Simulation summary

1. β-Ga<sub>2</sub>O<sub>3</sub>(010) (clean, reconstructed surface), recoil ejection of Ga from the surface, recoil of an Ga lying 0.29 Å below the topmost atom (4 Ga-O bonds to the surface) at 50° to the outward normal, random open azimuth, 1.37 nm² supercell at 0 K: HSE06 on r2SCAN geometries (remark: not checked against measurements) energy cost of removing a neutral gallium atom with all atomic positions fixed 11.26 eV
2. bond-breaking step CH<sub>3</sub>CH<sub>2</sub>OH* → CH<sub>2</sub>CH<sub>2</sub>OH* + hydrogen adatom on ruthenium (0001) with a preadsorbed PF<sub>3</sub> density of 2.9 nm⁻², 1.02 nm² surface supercell: r2SCAN+rVV10//rev-vdW-DF2 (remark: not checked against measurements) ΔE of reaction with adsorbates at infinite separation -0.26 eV
3. β-Si3N4(0001) with 6.0 Si-H and 6.0 NH per nm², etch step (*N)2(*NH)SiH + H2O(g) → (*N)2SiH(OH)···*NH2 (H2O adding across the Si-N back bond (to *NH)), 1.50 nm² cell: r2SCAN+rVV10 energy of the highest occupied state of the initial slab, referenced to vacuum -5.15 eV, position of the slab's lowest empty level prior to reaction, with the vacuum level set to zero -0.64 eV, Δμ<sub>⊥</sub> per cell (initial surface → TS, outward positive) -0.16 e Å
4. bare, unpassivated (10-10) GaN, Al atom (bonded to 3 Cl, and to 2 N and Ga of the surface) of intact adsorbed AlCl3, at a coverage of 1.01/nm²: HSE06 ΔSCF on r2SCAN+rVV10 geometries (remark: not checked against measurements; at best metastable, as a reacted form is lower) Al 2p3/2 CLS relative to Al coordinated to 3 Cl in an isolated AlCl<sub>3</sub> molecule -2.62 eV